## MoSTe in R3̄m
r²SCAN+rVV10 results
remark: doubtful: it includes the strain energy of another functional's geometry
formation energy from the elements: -0.4 eV per atom